Computed values

At the GGA-PBE level, Ca1 O4 W1 (I4₁/amd, No. 141) shows a static dielectric constant κ of 9. As measured, Ca1 O4 W1 (I41/a) has a static permittivity of 10 (ceramic, microwave frequency).

According to GGA-PBEsol, Br1 Cl3 Na4 (Pm3̄m, No. 221) has a static dielectric constant κ of 6.